Crystal & Space group & System & Theory & Remark & Result \\
\hline
orthorhombic Sr$_3$TeO$_4$Br$_2$ & Amm2 & - & DFT (r2SCAN) & - & magnetic moment 0.00 μB/atom \\
monoclinic Mn$_4$SiO$_4$(TeO$_3$)Cl$_2$ & P2$_1$/m & - & r²SCAN+U+rVV10 & - & density 4.22 g/cm³; energy above competing phases -2 meV/atom \\
rhombohedral Cu$_2$Cd$_3$P$_{10}$ & R3m & (0001) slab & DFT (r2SCAN) & may be polar & surface energy 0.67 J/m2 \\
rhombohedral CaSc$_2$O & R$\bar{3}$m & - & DFT (r2SCAN) & - & shear modulus 27.4 GPa; Young's modulus 71 GPa \\
orthorhombic CsAg$_2$Cl$_3$ & Immm & - & r²SCAN+rVV10 & - & volume 27.5 Å³/atom \\
hexagonal Sr$_3$CrSe$_5$ & P6$_3$/mcm & - & DFT (r2SCAN) & - & formation energy -1.72 eV/atom \\
tetragonal MnPd$_3$Zn$_{12}$ & P4/mmm & (001) slab & DFT-PBEsol & - & surface energy 1.42 J/m2 \\
triclinic Hf$_{15}$SiO$_{32}$ & P1 & (10$\bar{1}$) slab & DFT (r2SCAN) & - & surface energy 1.40 J/m2 \\
Ruddlesden-Popper Ba$_3$Zr$_2$S$_7$ & I4/mmm & - & r²SCAN+rVV10 & - & magnetic moment 0.00 μB/atom \\
LiAlGeS4 & I-4 & - & DFT (r2SCAN) & - & shear modulus 19 GPa; Young's modulus 47 GPa \\
monoclinic Li$_3$BiO$_4$ & P2/c & - & DFT (r2SCAN) & - & computed band gap 2.13 eV \\
orthorhombic Cu$_2$ZnSnSe$_2$S$_2$ & Fmm2 & (001) slab & DFT (r2SCAN) & may be polar & surface energy 0.87 J/m2 \\
orthorhombic Dy$_3$CoO$_6$ & Cmc2$_1$ & double counting: following, bands: pbesol, kelvin: 600 & PBEsol+DMFT at 600 K with no U on the anions & 4f levels left out & magnetic ions' share of the states at the poorer edge of the gap by DMFT, taken as 0 if there is no gap or a wide band sets it 71 % \\
cubic perovskite RbCaF$_3$ & - & - & G0W0@r²SCAN, before the exciton & - & computed band gap by G0W0, before the exciton 11.03 eV \\
orthorhombic MnGeO$_3$ & Pnma & - & DFT (r2SCAN) & - & net moment per magnetic atom with spins free to turn 0.00 μB \\
rhombohedral SrCoF$_6$ & R$\bar{3}$m & - & r²SCAN+U & - & magnetic moment 0.00 μB/atom \\